Computed values

RuNbZrC in P6̄m2, No. 187, Ta atom occupying a Nb lattice site, 1 in every 8 substituted by r²SCAN+SOC (remark: doubtful: it includes the strain energy of another functional's geometry) => substitution energy E_sub -0.19 eV
zinc-blende AlAs in F-43m, Fe substituting for Al, 1 in 27 by MACE-MPA-0 (machine-learned potential) => substitution energy E_sub 1.96 eV
Co₄IrTi in F4̄3m, No. 216, Rh atom occupying a Co lattice site, 1 in every 16 substituted by DFT (PBEsol) => substitution energy E_sub 0.50 eV
Zr2TiIn in P4/mmm, Nb substituting for Zr, 1 in 16 by DFT (PBEsol) => substitution energy E_sub 0.48 eV
CaRuBN in P4/nmm, P substituting for N, 1 in 8 by DFT (r2SCAN) => substitution energy E_sub -0.44 eV
AlIn₆Sb₇ in I4̄m2, No. 119, Ge atom occupying an In lattice site (site 1 of 3), 1 in every 12 substituted by DFT (PBEsol) (remark: doubtful: it relaxed to a cell whose proportions differ from the given one's by over 8%) => substitution energy E_sub 0.88 eV
Sc3InGaN5 in R3m, Ge substituting for In, 1 in 4 by hybrid DFT (HSE06) (remark: doubtful: it includes the strain energy of another functional's geometry) => substitution energy E_sub 0.61 eV
Sn₃Ge₈Si in P3m1, No. 156, Al atom occupying a Si lattice site, 1 in every 4 substituted by hybrid DFT (HSE06) (remark: doubtful: it includes the strain energy of another functional's geometry) => substitution energy E_sub -0.33 eV
rocksalt lead(II) selenide, N atom occupying a Se lattice site, 1 in every 16 substituted by DFT (r2SCAN) => substitution energy E_sub 3.95 eV
Al₅Ag₄Ca₂ in Fmmm, No. 69, Cd atom occupying an Al lattice site (site 3 of 3), 1 in every 15 substituted by DFT (r2SCAN) => substitution energy E_sub 0.12 eV
PtSi₂ in Pnnm, No. 58, Al atom occupying a Si lattice site, 1 in every 16 substituted by DFT (r2SCAN) => substitution energy E_sub -0.01 eV
ZrCo2Al in Fm-3m, Ge substituting for Al, 1 in 8 by r²SCAN+rVV10 => substitution energy E_sub 0.10 eV
tetragonal barium tungstate, Ag atom occupying a W lattice site, 1 in every 4 substituted by DFT (LDA) (remark: doubtful: it includes the strain energy of another functional's geometry) => substitution energy E_sub 14.23 eV
W2Se3Te in Pmm2, Cl substituting for Te, 1 in 4 by optB88-vdW (remark: doubtful: it includes the strain energy of another functional's geometry) => substitution energy E_sub -0.10 eV
ordered HgS₀.₅Te₀.₅ in P4̄m2, No. 115, Cl atom occupying a Te lattice site, 1 in every 8 substituted by DFT (r2SCAN) => substitution energy E_sub -0.49 eV
CdCeCsSe₃ in Cmcm, No. 63, Rb atom occupying a Cs lattice site, 1 in every 6 substituted by SevenNet-0 (machine-learned potential) => substitution energy E_sub 0.13 eV
In₆Ir in P4/mmm, No. 123, Ag atom occupying an Ir lattice site, 1 in every 4 substituted by MACE-MPA-0 (machine-learned potential) => substitution energy E_sub 0.54 eV
Sn₃ZrS₆Se₂ in P3m1, No. 156, Te atom occupying a Se lattice site (next to 3 Zr), 1 in every 6 substituted by HSE06+D3(BJ) (remark: doubtful: it includes the strain energy of another functional's geometry) => substitution energy E_sub 0.88 eV
Bi₂Ag₂O₂SSe in P4mm, No. 99, Te atom occupying a Se lattice site, 1 in every 4 substituted by rVV10 => substitution energy E_sub 0.40 eV
ZrHf₂S₄Se₂ in P3m1, No. 156, Te atom occupying a Se lattice site (next to 3 Hf), 1 in every 8 substituted by rVV10 => substitution energy E_sub 0.89 eV
lead titanium oxide (PbTiO₃) in C2/c, No. 15, Ge atom occupying a Pb lattice site (site 2 of 2), 1 in every 8 substituted by DFT (r2SCAN) (remark: doubtful: it includes the strain energy of another functional's geometry) => substitution energy E_sub 0.45 eV
W2B in I4/mcm, Al substituting for W, 1 in 16 by DFT (PBEsol) => substitution energy E_sub 0.32 eV
double perovskite MoMgBa₂O₆, Ca atom occupying a Mg lattice site, 1 in every 4 substituted by BEEF-vdW => substitution energy E_sub -0.19 eV
enargite-type copper selenophosphate, S atom occupying a Se lattice site (site 3 of 3), 1 in every 16 substituted by DFT (LDA) (remark: doubtful: it includes the strain energy of another functional's geometry) => substitution energy E_sub -0.50 eV